Calculated properties

α-mercuric chromate, (001) surface plane; r2SCAN+U; adsorption energy of H2O on a metal or metalloid ion: -0.73 eV; adsorption energy of NH3 on a metal or metalloid ion: -1.05 eV; adsorption energy of H2O on a metal or metalloid ion less that of NH3: 0.32 eV